{"compound": "hexagonal Rb₄KNaAs₂", "space_group": "P6̄m2", "method": "DFT (PBEsol)", "V/N [Å³/atom]": 37.4}
{"compound": "monoclinic SrGe₃Te₄", "space_group": "Pm", "method": "rVV10", "directionally averaged hole effective mass (harmonic mean) [m₀]": 0.260, "median optical transition energy E_med [eV]": 2.037}
{"compound": "La2Ru2GaSi", "space_group": "P4mm", "method": "hybrid DFT (HSE06)", "calculated band-gap energy [eV]": 0.00}
{"compound": "monoclinic PtNiGe₂", "space_group": "Pm", "method": "DFT (PBEsol)", "V/N [Å³/atom]": 14.7}